Formula & Case & Theory & mag. moment on the N (atomic spheres, 57.82 fs) [μB] & mag. moment on the N (atomic spheres, 73.14 fs) [μB] \\
\hline
initially bare cubic TaN(100), then modified (added O: 5.2 per nm²) & recoil ejection of N from the surface, kick along the outward normal to the N atom, which has 3 N-Ta bonds to the surface and lies 0.81 Å below the highest atom, 0.77 nm² cell at 0 K, one trajectory after a recoil of 10.39 eV & r2SCAN molecular dynamics & 1.82 & 1.89 \\